Computed values

Compound & Symmetry & Case & Functional & Remark & Result & lab value \\
\hline
MnGeTe3 & R-3 & sheet, 1 layer & HSE12 & - & max. atomic spin moment m$_{s}$ 4.500 μ_B & - \\
(100)-oriented BaCaGe surface & #62 & 17.0 Å film & LDA & - & theoretical band gap 0.0 eV & - \\
NbMoSe$_{4}$ & #160 & neutral point defect Nb$_{\mathrm{Mo}}$, 24-atom cell & r2SCAN+D3(BJ) & - & mean outward relaxation of the nearest neighbours around the defect 0.031 Å; largest displacement of a host atom 0.032 Å & - \\
(110)-oriented Mn$_{2}$FeSn surface & #216 & 8.4 Å film & rMS-RPBEl & - & net magnetic moment μ 2.5 μB per atom & - \\
Hf$_{3}$Rh$_{2}$Al$_{3}$ & #189 & - & r2SCAN & - & lattice parameter along the a axis 7.129 Å; c lattice constant 3.262 Å & - \\
12H-CdI2 & P-3m1 & sheet, 1 layer & LDA & - & IP 6.1 eV & - \\
Cu8Sb & - & (110) film, about 11 Å thick, with Au for the outermost Cu & HSE06 & doubtful & near-Fermi-level density of states (DOS, window half-width ≈ 0.2 eV) 0.253 states/eV per atom & - \\
(010)-oriented Sc$_{5}$Bi surface & #65 & 7.0 Å film & MACE-MPA-0 (machine-learned potential) & - & E$_{surf}$ 1.4 J/m² & - \\
PbSnSSe & #6 & freestanding sheet, 2 layers & GAM & doubtful & EA 4.7 eV & - \\
hafnon (HfSiO$_{4}$) & - & point defect Na$_{\mathrm{Hf}}$, 25% Na & r2SCAN & - & lattice parameter along the a axis 6.591 Å; c lattice constant 6.115 Å; ⟨d⟩ from the doped site to its 8 NNs 2.354 Å; ΔV/V (per-atom volumes) 3.602 % & - \\
Co3CuAl2 & P3m1 & - & PBEsol & - & K$_{0}$ 151 GPa & - \\
WCl$_{2}$Br$_{2}$ & #71 & - & B3LYP & - & theoretical energy separation between the highest filled and lowest empty states 1.341 eV & - \\
(100)-oriented ZnTe surface & #136 & 14.8 Å film & HSE06 & - & E$_{surf}$ 0.2 J/m² & ZnTe (F-43m): surface energy = 0.56 J/m² ((110) face, fracture energy, fracture experiments) \\
(010)-oriented Ba$_{2}$Ag$_{2}$Sn surface & #15 & 12.6 Å film & PET-MAD-S 1.6 (machine-learned potential) & - & E$_{surf}$ 0.7 J/m² & - \\
AgIn$_{6}$Bi & #123 & - & r2SCAN & - & volume 26 Å3/atom & - \\
A15 W$_{3}$Si & - & point defect Zn$_{\mathrm{Si}}$, 1 in 8 & r2SCAN & - & near-Fermi-level density of states (DOS, window half-width ≈ 0.4 eV) 0.407 states/eV per atom & - \\
Zr$_{5}$Ti$_{3}$N$_{8}$ & #10 & neutral point defect Zr$_{\mathrm{Ti}}$ (site 2 of 3), 32-atom cell & LDA & - & near-Fermi-level density of states (DOS, window half-width ≈ 0.4 eV) 0.366 states/eV per atom & - \\
Ti$_{8}$Si$_{2}$C$_{3}$N & #8 & - & HSEsol & - & volume 12 Å3/atom & - \\
CuAlSe2 & R3m & (11-20) surface, 5.9 Å film & MACE-MPA-0 (machine-learned potential) & - & E$_{surf}$ 0.3 J/m² & - \\
Ba$_{8}$RhAu$_{2}$Cu & #10 & neutral point defect V$_{\mathrm{Ba}}$ (next to 2 Au and 1 Rh), 24-atom cell & PBEsol & - & near-Fermi-level density of states (DOS, window half-width ≈ 0.4 eV) 0.708 states/eV per atom & - \\
Rb$_{2}$SrCdAs$_{2}$ & #115 & - & r2SCAN & - & lattice parameter along the a axis 4.959 Å; c lattice constant 8.211 Å & - \\
(001)-oriented Co$_{2}$Ge surface & #129 & 17.5 Å film & r2SCAN+rVV10 & - & E$_{surf}$ 1.4 J/m² & - \\
SnGe$_{2}$Si$_{2}$ & #44 & neutral point defect Ge$_{\mathrm{i}}$, 30-atom cell & r2SCAN & - & theoretical energy separation between the highest filled and lowest empty states 0.000 eV & - \\
Li$_{2}$YLuF$_{8}$ & #82 & - & WC & - & K$_{0}$ 86 GPa & - \\